Calculated properties

formula, space group, functional, result
Li2LaCeSe4, P2/m, r²SCAN+rVV10, E_above_hull 36 meV/atom; atomization energy per atom 4.76 eV/atom; crystallographic density Dx 4.99 g cm⁻³
Sc4Pt5Al, P4/mmm, r2SCAN meta-GGA, real part of the dielectric constant at a wavelength of 633 nm -5.7; imaginary part of the relative permittivity at 633 nm 9.8
Au8ZnIn2, Immm, r2SCAN meta-GGA, ε2^inter(0.5 eV) 85; ε2^inter(0.75 eV) 70; ε2^inter(1 eV) 41; ε2^inter(1.25 eV) 21; ε2^inter(1.5 eV) 16; ε2^inter(2 eV) 10
Na2UV2O6, C2/m, r²SCAN+U, valence-band effective DOS at room temperature 2.3e+20 per cm³; energy separation to the next valence band of the same spin 0.44 eV; energy spacing ΔE between the α- and β-spin valence-band tops 2.69 eV
SrRh2H8, Cmmm, r2SCAN meta-GGA, ΔEf -0.28 eV/atom
RbCaTiBr6, C2/c, r²SCAN+U+rVV10, electron effective mass along the a axis 9.9 m₀; me* along b 29 m₀; me* along c 45 m₀
Ca3Cu2Au4, C2/m, r2SCAN meta-GGA, main component Vzz of the EFG tensor at Cu 2.36 ×10²¹ V/m²; Cu-site field-gradient asymmetry parameter 0.62; Cu quadrupolar coupling magnitude 12.6 MHz; highest nuclear quadrupole resonance frequency of copper 6.67 MHz
CuAgAu2, Pmm2, r2SCAN meta-GGA, R(450 nm) 56 %; R(550 nm) 64 %; R(633 nm) 74 %; R(650 nm) 77 %